PBEsol gives diffusion of the pair of substitutional W and a vacancy on Al sites in bulk CsCl-type IrAl (remark: not checked against measurements) a migration barrier of 3.97 eV.
r²SCAN gives Ta migration by the interstitial mechanism in NbN (P-6m2) (remark: not checked against measurements; the whole cell distorts, so it may depend on the cell's size; a lower path may be missing) a migration barrier (along [001]) of 2.92 eV, a migration barrier (in all three dimensions) of 3.05 eV and a solution energy at the highest saddle (against bulk Ta) of 14.26 eV.
RPBE on r²SCAN geometries predicts that Ti diffusion by exchange with a vacancy in tetragonal Nb$_{4}$N$_{3}$ (I4/mmm) (on the Nb sublattice, in a pair with one Nb vacancy) (remark: not checked against measurements; activation energies built on it missed their lab check) has a migration barrier (within the (001) plane) of 3.24 eV, a upper bound on the migration barrier (in all three dimensions) of 3.92 eV and a top of the highest hop in which the guest moves (above the lowest guest-vacancy pair) of 3.24 eV.
r²SCAN predicts that Pd diffusion by exchange with a vacancy in trigonal W$_{2}$C (P$\bar{3}$1m) (on the W sublattice, in a pair with one W vacancy) (remark: not checked against measurements; activation energies built on it missed their lab check) has a migration barrier (along [001]) of 3.03 eV, a upper bound on the migration barrier (in all three dimensions) of 3.20 eV and a top of the highest hop in which the guest moves (above the lowest guest-vacancy pair) of 1.32 eV.
PBEsol gives Pd interstitial migration in ZnO (path: the lowest for long-range travel within one plane, charge +1) (remark: not checked against measurements) a migration barrier of 0.55 eV.
optB86b-vdW on r²SCAN geometries predicts that Y diffusion by exchange with a vacancy in trigonal Ta$_{2}$C (P$\bar{3}$m1) (on the Ta sublattice, in a pair with one Ta vacancy) (remark: not checked against measurements; activation energies built on it missed their lab check) has a migration barrier (within the (001) plane) of 4.03 eV, a upper bound on the migration barrier (in all three dimensions) of 6.38 eV and a top of the highest hop in which the guest moves (above the lowest guest-vacancy pair) of 3.06 eV.
RPBE on r²SCAN geometries predicts that Rh diffusion by exchange with a vacancy in hexagonal TaN (P$\bar{6}$m2) (on the N sublattice, in a pair with one N vacancy) (remark: not checked against measurements; activation energies built on it missed their lab check) has a migration barrier (within the (001) plane) of 3.73 eV, a upper bound on the migration barrier (in all three dimensions) of 4.19 eV and a top of the highest hop in which the guest moves (above the lowest guest-vacancy pair) of 3.73 eV.
r²SCAN gives W migration by the interstitial mechanism in Ti2AlC (P63/mmc) (remark: not checked against measurements; a lower, disordered structure isn't counted; a lower path may be missing) a migration barrier (within the (001) plane) of 0.28 eV, a upper bound on the migration barrier (in all three dimensions) of 6.66 eV, a solution energy at the highest saddle (against bulk W) of 3.00 eV and a migration barrier as a true interstitial, never resting on a host atom's site of 0.27 eV.
r²SCAN gives diffusion of the pair of substitutional As and a vacancy on Si sites along the Σ9 (221)[1-10] symmetric tilt grain boundary in diamond-cubic Si (defect charge state 0) (remark: not checked against measurements; the saddle's electronic state is unsure) a migration barrier (along [1-10]) of 1.43 eV, a migration barrier in the easiest direction minus the bulk's of 0.29 eV and a migration barrier in the easiest direction minus the bulk's, plus the segregation energy of -0.23 eV.
r²SCAN predicts that Ge migration by the interstitial mechanism in wurtzite BeO (P63mc) (path: the lowest for long-range travel within one plane, charge 0) (remark: not checked against measurements) has a migration barrier of 0.83 eV.
PBEsol on r²SCAN geometries gives Bi diffusion by exchange with a vacancy in cubic Ag (Fm$\bar{3}$m) (on the Ag sublattice, in a pair with one Ag vacancy) (remark: not checked against measurements) a migration barrier (in all three dimensions) of 0.74 eV, a top of the highest hop in which the guest moves (above the lowest guest-vacancy pair) of 0.47 eV and a solute-vacancy binding energy (positive if they attract) of 0.20 eV.
r²SCAN predicts that He interstitial migration in anatase TiO$_{2}$ (path: the lowest for long-range travel, charge 0) (remark: not checked against measurements) has a migration barrier of 0.20 eV, a migration volume (positive if pressure raises the barrier) of 1.4 Å³, a slope of the migration barrier with tensile biaxial strain in the (001) plane of 23 meV/%, a slope of the migration barrier with tensile strain under uniaxial stress along [100] (minimum over orientations) of -13 meV/% and a slope of the migration barrier with tensile strain under uniaxial stress along [100] (maximum over orientations) of 32 meV/%.
optB86b-vdW on r²SCAN geometries predicts that Y diffusion by exchange with a vacancy in hexagonal NbSi$_{2}$ (P6$_{2}$22) (on the Nb sublattice, in a pair with one Nb vacancy) (remark: not checked against measurements; an upper bound; activation energies built on it missed their lab check) has a migration barrier (along [001]) of 4.58 eV, a upper bound on the migration barrier (in all three dimensions) of 4.81 eV and a top of the highest hop in which the guest moves (above the lowest guest-vacancy pair) of 4.18 eV.
optB86b-vdW on r²SCAN geometries gives Rh diffusion by exchange with a vacancy in orthorhombic NiSi (Pnma) (substitutional on the Ni site, paired with a Ni vacancy, b < a < c setting) (remark: not checked against measurements; activation energies built on it missed their lab check) a migration barrier (along [010]) of 2.47 eV, a upper bound on the migration barrier (in all three dimensions) of 2.69 eV and a top of the highest hop in which the guest moves (above the lowest guest-vacancy pair) of 2.41 eV.
r²SCAN gives Cd diffusion by exchange with a vacancy in trigonal Ni$_{2}$Al$_{3}$ (P$\bar{3}$m1) (from substitutional Cd on the Ni sublattice plus an Ni vacancy, the most stable pair having Cd on an Al site) (remark: not checked against measurements; an upper bound; activation energies built on it missed their lab check) a migration barrier (within the (001) plane) of 2.55 eV, a upper bound on the migration barrier (in all three dimensions) of 3.01 eV and a top of the highest hop in which the guest moves (above the lowest guest-vacancy pair) of 2.02 eV.
HSE06 gives Ag interstitial migration in AlAs (path: the lowest for long-range travel, charge +1) (remark: not checked against measurements) a migration barrier of 0.33 eV.
PBEsol on r²SCAN geometries gives Zr diffusion by exchange with a vacancy in trigonal V$_{2}$N (P$\bar{3}$1m) (substituting for V, as a complex with a vacant V site) (remark: not checked against measurements; activation energies built on it missed their lab check) a migration barrier (along [001]) of 2.70 eV, a upper bound on the migration barrier (in all three dimensions) of 2.75 eV and a top of the highest hop in which the guest moves (above the lowest guest-vacancy pair) of 1.84 eV.
PBEsol gives Ta migration by the interstitial mechanism in BN (F-43m) (path: the lowest for long-range travel, charge +2) (remark: not checked against measurements) a migration barrier of 2.10 eV, a migration volume (positive if pressure raises the barrier) of 0.8 Å³, a slope of the migration barrier with tensile biaxial strain in the (001) plane (minimum over orientations) of -54 meV/%, a slope of the migration barrier with tensile biaxial strain in the (001) plane (maximum over orientations) of -7 meV/%, a slope of the migration barrier with tensile strain under uniaxial stress along [110] (minimum over orientations) of -179 meV/% and a slope of the migration barrier with tensile strain under uniaxial stress along [110] (maximum over orientations) of 142 meV/%.
optB86b-vdW on r²SCAN geometries gives Na migration by the vacancy mechanism in RhAl (Pm-3m) (on Rh's site, paired with a vacancy of Rh) (remark: not checked against measurements; an upper bound; activation energies built on it missed their lab check) a migration barrier (in all three dimensions) of 3.33 eV and a top of the highest hop in which the guest moves (above the lowest guest-vacancy pair) of 1.58 eV.
RPBE predicts that diffusion of the pair of substitutional P and a vacancy on Si sites along the (103)[010] symmetric tilt grain boundary in C11b MoSi2 (remark: not checked against measurements) has a migration barrier (along [010]) of 1.63 eV, a migration barrier (along [-301]) of 2.05 eV, a migration barrier in the easiest direction minus the bulk's of 0.86 eV and a migration barrier in the easiest direction minus the bulk's, plus the segregation energy of -0.46 eV.
r²SCAN gives diffusion of the interstitial H along the coincidence interface of Si-terminated CoSi2(111) with Ti(0001) (near-coincidence match 7:12, rotated through 10.9°, Ti layer strained in plane by -2.2% and -2.2%) (remark: this method missed its lab check; an idealized interface; the host has moments that may be an artifact; the defect probably lies lower away from the interface; not relaxed in its magnetic state; the interface was relaxed in a higher electronic state) a migration barrier (along [-101]) of 0.83 eV, a migration barrier (along [1-21]) of 0.83 eV, a migration barrier in the easiest direction minus the bulk's of 0.63 eV and a migration barrier in the easiest direction minus the bulk's, plus the segregation energy of -0.83 eV.
r²SCAN predicts that diffusion of the pair of substitutional Zr and a vacancy on Al sites along the Σ3 (112)[1-10] symmetric tilt grain boundary in L12 Al3Sc (remark: not checked against measurements) has a migration barrier (along [1-10]) of 2.90 eV, a migration barrier (along [11-1]) of 2.89 eV, a migration barrier in the easiest direction minus the bulk's of 1.73 eV and a migration barrier in the easiest direction minus the bulk's, plus the segregation energy of -0.77 eV.
r²SCAN predicts that Os migration by the vacancy mechanism in HfN (Fm-3m) (on Hf's site, paired with a vacancy of Hf) (remark: not checked against measurements; activation energies built on it missed their lab check) has a migration barrier (in all three dimensions) of 2.58 eV and a top of the highest hop in which the guest moves (above the lowest guest-vacancy pair) of 2.58 eV.
optB86b-vdW on r²SCAN geometries gives In migration by the vacancy mechanism in NbAl3 (I4/mmm) (on Al's site, paired with a vacancy of Al) (remark: not checked against measurements; activation energies built on it missed their lab check) a migration barrier (within the (001) plane) of 0.83 eV, a upper bound on the migration barrier (in all three dimensions) of 1.35 eV and a top of the highest hop in which the guest moves (above the lowest guest-vacancy pair) of 0.76 eV.
PBEsol predicts that Ta migration by the interstitial mechanism in 3C-SiC (F-43m) (path: the lowest for long-range travel, charge +4) (remark: not checked against measurements) has a migration barrier of 2.08 eV, a migration volume (positive if pressure raises the barrier) of 1.4 Å³, a slope of the migration barrier with tensile biaxial strain in the (001) plane (minimum over orientations) of -103 meV/%, a slope of the migration barrier with tensile biaxial strain in the (001) plane (maximum over orientations) of 30 meV/%, a slope of the migration barrier with tensile strain under uniaxial stress along [110] (minimum over orientations) of -67 meV/% and a slope of the migration barrier with tensile strain under uniaxial stress along [110] (maximum over orientations) of 47 meV/%.
PBEsol gives diffusion of the interstitial Al along the Σ5 (210)[001] symmetric tilt grain boundary in rock-salt TiN (remark: not checked against measurements; a path might leave an antisite behind) a migration barrier (along [1-20]) of 4.03 eV, a migration barrier in the easiest direction minus the bulk's of -1.47 eV and a migration barrier in the easiest direction minus the bulk's, plus the segregation energy of -9.03 eV.
PBEsol on r²SCAN geometries predicts that Rh diffusion by exchange with a vacancy in cubic ZrC (Fm$\bar{3}$m) (on the C sublattice, in a pair with one C vacancy) (remark: not checked against measurements; activation energies built on it missed their lab check) has a migration barrier (in all three dimensions) of 2.55 eV and a top of the highest hop in which the guest moves (above the lowest guest-vacancy pair) of 0.90 eV.
PBEsol gives diffusion of the interstitial C along the coincidence interface of tetragonal MoSi2(110) with β-Si3N4(0001) (matched at 3:1 surface cells, rotated by 29.9°, Si3N4 strained by 3.1% and 2.8%) (remark: the same calculation in r2SCAN missed its lab check; an idealized interface) a migration barrier (along [-111]) of 2.80 eV, a migration barrier (in the plane, perpendicular to [-111]) of 2.76 eV, a migration barrier in the easiest direction minus the bulk's of 2.36 eV and a migration barrier in the easiest direction minus the bulk's, plus the segregation energy of -1.99 eV.
r²SCAN predicts that Sn interstitial migration in cubic NbC (Fm$\bar{3}$m) (remark: not checked against measurements) has a migration barrier (in all three dimensions) of 3.74 eV, a solution energy at the highest saddle (against bulk Sn) of 15.10 eV, an energy of the true interstitial above the lowest form, where it takes a host atom's site of 2.07 eV and a migration barrier as a true interstitial, never resting on a host atom's site of 1.67 eV.
optB86b-vdW on r²SCAN geometries predicts that Mg interstitial migration in cubic ZrN (Fm$\bar{3}$m) (remark: not checked against measurements) has a migration barrier (in all three dimensions) of 1.82 eV and a solution energy at the highest saddle (against bulk Mg) of 10.23 eV.
optB86b-vdW on r²SCAN geometries predicts that Pt diffusion by exchange with a vacancy in hexagonal VN (P$\bar{6}$m2) (substituting for V, as a complex with a vacant V site) (remark: not checked against measurements; a structure wasn't relaxed in its final electronic state; activation energies built on it missed their lab check) has a migration barrier (within the (001) plane) of 3.18 eV, a upper bound on the migration barrier (in all three dimensions) of 3.18 eV and a top of the highest hop in which the guest moves (above the lowest guest-vacancy pair) of 2.97 eV.
r²SCAN predicts that diffusion of the interstitial C along the coincidence interface of Si-terminated NiSi2(111) with Si-terminated 3C-SiC(111) (9:13 lattice match, 13.9° rotation, strains of 2.9% and 2.9% in SiC) (remark: this method missed its lab check; an idealized interface; some host atoms leave their sites in the lowest form) has a migration barrier (along [-101]) of 1.84 eV, a migration barrier (along [1-21]) of 1.84 eV, a migration barrier in the easiest direction minus the bulk's of 1.27 eV and a migration barrier in the easiest direction minus the bulk's, plus the segregation energy of -0.60 eV.